{"compound": "ScPd2Si", "space_group": "Cmcm", "method": "isotropic Eliashberg theory in r²SCAN", "superconducting transition temperature from isotropic Eliashberg theory [K]": 0.0}
{"compound": "CrNi2O8W", "space_group": "P1, #1", "method": "r2SCAN", "calculated smallest direct gap [eV]": 0.95}
{"compound": "Cs2MgTe2", "space_group": "Ibam, #72", "method": "r²SCAN+rVV10", "average volume per atom [A^3/atom]": 44.2}
{"compound": "Cs28HgP14Zn7", "space_group": "R-3, #148", "method": "HSE06", "enthalpy of formation [eV/atom]": -0.40}